DFT results

r²SCAN gives AlGa4N5 [#119] a lowest optical phonon frequency at Γ (imaginary shown as negative) of 133.2 1/cm.
HSE06 gives InWHf2 [#123] a ΔHf of -0.16 eV per atom.
EAM (force field) gives TiCu2Al [Fm-3m] (+0.8% biaxial strain in the (001) plane) a lowest optical phonon frequency at Γ (imaginary shown as negative) of 153.5 1/cm.
DD-r2SCANH gives Zn4As2IBr [#82] (under biaxial strain of -1.6% in the (100) plane) a calculated electronic band gap of 2.58 eV.
r²SCAN gives ZnSeF [#5] (under biaxial strain of +2.4% in the (001) plane) a lowest optical phonon frequency at Γ (imaginary shown as negative) of 63.03 1/cm.
GW (G0W0 from r2SCAN) predicts that RbCsH2Br4 [#97] has a calculated minimum direct band gap of 7.023 eV.
LDA gives InTi3 [#139] an average volume per atom of 16.9 Å³ per atom.
r²SCAN predicts that Al2Fe7 [#164] (under 3 GPa pressure) has a lattice parameter a of 4.070 angstrom, a unit cell dimension c of 7.412 angstrom, a theoretical density of 6.947 g/cm3, an avg. NN distance rNN of 2.429 angstrom, a shortest Fe–neighbor distance in the first coordination shell of 2.378 angstrom and a longest Fe–neighbour distance in the first coordination sphere of 2.898 angstrom.
SevenNet-0 (machine-learned potential) gives Ga3NiY3Si2 [#189] a ΔHf of -0.70 eV per atom.
HSE12s+SOC predicts that Hf3C2F [#164] has a calculated electronic band gap of 0.00 eV.
rVV10 gives Ga3InTe2Se2 [#160] (under biaxial strain of +1% in the (0001) plane) an average volume per atom of 30.1 Å³ per atom.
HSE06 gives CuYTe2 [#156] a lowest optical phonon frequency at Γ (imaginary shown as negative) of 67.23 1/cm.
r²SCAN predicts that GaInFeMn [#47] (under biaxial strain of -3% in the (010) plane) has an average volume per atom of 14.9 Å³ per atom.
LAK gives ZrRuNiSi2 [I-4m2] a ΔHf of -0.78 eV per atom.
TM gives WZr3N4 [#25] a D(E) averaged from about 0.2 eV below to about 0.2 eV above EF of 0.390 states/eV per atom.
BLYP predicts that RhZrP [#216] has a compression modulus of 144 GPa.
r2SCAN+rVV10 gives MnCa2O3 [#71] a net magnetic moment μ of 0.00 Bohr magnetons per atom.
r²SCAN predicts that In4NP2As [Cm] (remark: without LO-TO splitting) has a highest Γ-point phonon frequency of 497 1/cm.
HSE06 predicts that SnAgP [#160] (remark: without LO-TO splitting) has a highest Γ-point phonon frequency of 381 1/cm.
BEEF-vdW predicts that YPtPdIn [F-43m] has a D(E) averaged from about 0.2 eV below to about 0.2 eV above EF of 0.504 states/eV per atom and a mean magnitude of the group velocity on the Fermi surface of 6.945 10⁵ m/s.
r²SCAN predicts that Ir3Ru [#47] has an average volume per atom of 14.0 Å³ per atom.
CAM-B3LYP gives hexagonal InGaO3 [P63/mmc] (+0.8% biaxial strain in the (11-20) plane) a calculated minimum direct band gap of 6.547 eV. Experimentally, unstrained InGaO3 (β-Ga2O3 type, C2/m) has a band gap of 3.3 eV (approximate).
HSE06 gives Mg4CsPAs2 [#123] a calculated electronic band gap of 1.96 eV.
PBEsol+SOC gives BaSrCrTaO6 [F-43m] (remark: not the ground state; doubtful: it includes the strain energy of another functional's geometry) a ΔE_mix vs. I4/m Sr2CrTaO6 and I4/m Ba2CrTaO6 of 6.381 meV/atom.
GGA-PBEsol predicts that ZrTiGe2As2 [#99] has a theoretical density of 6.950 g/cm3, an avg. NN distance rNN of 2.647 angstrom, a lattice parameter a of 3.588 angstrom, a unit cell dimension c of 8.058 angstrom and a ⟨dNN⟩ (Ti site, 9-fold coordination) of 2.714 angstrom.
GGA-PBEsol predicts that Cr2WTi [#225] (remark: without LO-TO splitting) has a highest Γ-point phonon frequency of 314 1/cm.
r2SCAN+D3(BJ) gives Zr2TiS3H3Br3 [Cm] an average volume per atom of 17.2 Å³ per atom.
HISS predicts that TiP-type molybdenum monocarbide (under 4 GPa pressure) has a calculated electronic band gap of 0.00 eV. When MoC (NaCl type, Fm-3m) at ambient pressure is measured, the band gap is 0 eV (a metal, no gap).
PET-OMat-S (machine-learned potential) predicts that Nb4Pt [C2/m] has an average volume per atom of 17.6 Å³ per atom.
GGA-PBEsol predicts that CuBiO2 [#194] has a calculated minimum direct band gap of 1.207 eV.
LDA predicts that Ta2NbAl9 [Fmmm] (remark: doubtful: it includes the strain energy of another functional's geometry) has a ΔHf of -0.36 eV per atom.
r2SCAN-L gives AgRu [#156] a D(E) averaged from about 0.2 eV below to about 0.2 eV above EF of 0.878 states/eV per atom, an electron spin polarization in an energy window around EF of -9.22 % and a largest on-site spin moment of 1.071 μB.